Simulation summary

## SrY2Ni4Ga2 in C2/m, (001) surface, 7.8 Å film
DFT-LDA results
computed E_gap: 0.0 eV

## InTi₃N in #12
r2SCAN+SOC results
density of electronic states g(E) within roughly 0.2 eV on either side of the Fermi level: 0.617 states/eV per atom

## Sc5IrNi4 in P4/mmm, (101) surface, 9.2 Å film
GGA-PBEsol results
work function: 3.7 eV

## Ba4AlInSn2As2 in Pm
r²SCAN results
average volume per atom: 37 A^3/atom

## Al₂NbZr₃C₂ in #156, (112̄0) surface plane, 8.1 Å thick film
EV93 results
density of electronic states g(E) within roughly 0.2 eV on either side of the Fermi level: 0.623 states/eV per atom

## Zn₅S₂SeTe₂ in #8, (010) surface plane, 8.1 Å thick film
HSE12 results
computed minimum direct band gap: 3.343 eV

## Hf₂Ge in #140, Lu atom occupying a Hf lattice site, 1 of 16 replaced
PET-OMat-S (machine-learned potential) results
ΔE_sub: 0.4 eV

## Al₈Mo₃ in #12, Pb atom occupying an Al lattice site (site 4 of 4), 1 of 24 replaced
DFT-LDA results
remark: doubtful: it includes the strain energy of another functional's geometry
ΔE_sub: 3.0 eV

## ZnCoRhTa in #216, (110) surface plane, 4.2 Å thick film
r²SCAN results
density of electronic states g(E) within roughly 0.2 eV on either side of the Fermi level: 0.516 states/eV per atom
highest spin magnetic moment among all atomic sites: 0.006 Bohr magnetons

## NiHf₄Si in #124, neutral Si antisite on the Ni site, 24-atom simulation cell, with respect to the elemental phases
GGA-PBEsol results
formation energy: -1.3 eV

## InCuAg₄ in #38, (010) surface plane, 5.9 Å thick film
HSE results
remark: doubtful: it includes the strain energy of another functional's geometry
surface energy σ: 0.8 J/m²

## Al₆NiCo₅ in #10
GGA-PBEsol results
density of electronic states g(E) within roughly 0.4 eV on either side of the Fermi level: 0.544 states/eV per atom